Calculated properties

the gas-phase insertion WF6 + GeH2 → W(GeH2F)F5 / transition-state theory with Eckart tunneling on ωB97M-V//ωB97X-D3(BJ) (ωB97X-V for some structures) (remark: this method missed its lab check on rates; may be far slower at low pressure) / common logarithm of the limiting high-pressure reaction probability per collision at 100 °C -6.2 / common logarithm of the limiting high-pressure reaction probability per collision at 200 °C -5.6 / common logarithm of the limiting high-pressure reaction probability per collision at 300 °C -5.2 / common logarithm of the limiting high-pressure reaction probability per collision at 400 °C -4.9
reaction of Ge(SiH$_3$)$_3$–OH (model compound for SiGe) with HF and the H$_3$O⁺ ion that cleaves the Ge–O linkage in water, associative reaction path, 1 M etchant as a preformed complex, 3 added explicit waters / ωB97M-V/C-PCM//B3LYP-D4 (remark: this method missed its lab check; no saddle was found, so a constrained structure stands in for it) / Gibbs free energy difference ΔG at 25 °C of transition state 1 (Ge-F formation accompanied by H transfer) with respect to the sum of the isolated reactants 29.7 kJ mol⁻¹
O vacancy near the o-HfO$_2$(100)/a-SiO$_2$ interface, 4.5 Å into the orthorhombic HfO2 from interface 2, at a site bonded to 3 Hf, Fermi level at the VBM of orthorhombic HfO2, against O2 molecules / r²SCAN (remark: one site in one model; not checked against measurements) / E$_f$ (q = +2) 0.89 eV / E$_f$ (q = +1) 3.64 eV / E$_f$ (q = 0) 6.93 eV / E$_f$ (q = -1) 11.40 eV / E$_f$ (q = -2) 15.92 eV
RhCl(CO) adsorbed on Si-terminated MnP-type RhSi(011) (axes b < a < c) precovered with 3.8 Cl per nm², 1.58 nm² cell / optB88-vdW//rev-vdW-DF2 (remark: the same calculation in rev-vdW-DF2 missed its lab check on clean surfaces; an adsorbed state may be short-lived) / coverage-induced change in adsorption energy from the clean surface (positive if weaker) 0.12 eV
monoclinic zirconium dioxide, yttrium at the zirconium position adjacent to chlorine at the oxygen position, charge +1, spin 1/2, on the O site with 3 Zr at a mean 2.09 Å, about C1 symmetry, nucleus: Cl with 2 O at 2.37 to 2.70 Å, 3 Zr at 2.47 to 3.03 Å and 1 Y at 2.74 Å, part of the defect, 2.37 Å from the atom with the most spin / DD-PBE0 on HSE06 geometries (remark: this charge is never the stable one; the isotropic part lacks core polarization) / isotropic hyperfine parameter A$_{iso}$ of chlorine-35 65.5 MHz / axial part b of the chlorine-35 hyperfine interaction (where A∥ = a + 2b) 27.5 MHz
pre-reactive complex for the protonolysis reaction Ti(OH)$_3$I + H$_2$O → Ti(OH)$_4$ + HI in the gas phase, multiplicity: singlet / PW6B95-D3(BJ)//ωB97X-D3(BJ) (remark: not checked against measurements) / enthalpy relative to the separated reactants at 298 K -36.7 kJ mol⁻¹
Sn (tin) in I4$_1$/amd, no. 141, A5-type structure, uniaxial tensile stress along [100], all other stress components zero / r²SCAN / initial modulus of elasticity 45 GPa
wurtzite aluminum nitride, vacancy on the aluminum sublattice adjacent to calcium at the aluminum position, net spin moment: 2 μB for charge -2, 1 μB for charge -3, metastable defect configuration for charge -2 / HSE (remark: the pair isn't bound at some charges; the carrier changes its orbital on the way; from an extrapolated curve; such barriers missed their lab check, and real ones can be far lower) / classical e⁻ capture barrier (CCD curve crossing, q$_{initial}$ = -2) 1.54 eV / classical hole capture barrier at charge -3 from the configuration coordinate diagram 1.66 eV
VSi$_2$ (vanadium disilicide) in P6$_2$22, no. 180, C40-type, sheared along [$\bar{1}$2$\bar{1}$$\bar{3}$] on the (11$\bar{2}$1) plane, remaining stresses relaxed to zero / r²SCAN / ε$_⊥$ (normal to the slip plane) at shear strain γ = 1.4% 0.0 % / ε$_⊥$ (normal to the slip plane) at shear strain γ = 3.5% 0.0 % / ε$_⊥$ (normal to the slip plane) at shear strain γ = 7% 0.2 % / ε$_⊥$ (normal to the slip plane) at shear strain γ = 10.5% 0.6 % / ε$_⊥$ (normal to the slip plane) at shear strain γ = 14% 1.2 % / ε$_⊥$ (normal to the slip plane) at shear strain γ = 17.5% 1.9 %
CH$_3$CH$_2$OH(ads) → CH$_2$CH$_2$OH(ads) + H(ads) on Ir(111) at a CH$_2$CHCH$_2$ precoverage of 2.9 nm⁻², in-plane cell area 1.03 nm² / harmonic transition-state theory on rev-vdW-DF2 (remark: this method missed its lab check on clean surfaces' barriers; any barrier to entering the layer is left out) / log10 γ (reaction probability per gas-phase collision with the surface, no blocking by the layer, 300 °C) -6.6
amorphous InGaZnO_x (In/Ga/Zn molar ratio 5/1/6), O atom (bonded to 1 In, 1 Ga and 1 Zn; 3.99 Å from the defect) at interstitial H (charge -1; as H on metal; nearest metals Zn at 1.6 Å, Zn at 1.9 Å, In at 2.0 Å, Zn at 2.2 Å and In at 3.4 Å) / HSE06 on r2SCAN geometries (remark: such values missed their lab check; a learned potential made the glass; usually not the lowest form at this charge) / ¹⁷O quadrupolar coupling constant C_Q 4.64 MHz
the gas-phase dissociative ionization e⁻ + MoMeCl5 → MoMeCl4 + Cl⁺ + 2 e⁻ / CCSD(T)//ωB97X-D3(BJ) (remark: not checked against measurements; some of this molecule's thresholds have a large triples correction) / thermodynamic energy threshold E$_{thr}$ at 0 K 14.27 eV